DFT results

We ran DFT (PBEsol) on Be<sub>2</sub>Sn<sub>2</sub>P<sub>3</sub>Bi [C2] and found that its bulk modulus is 68 GPa.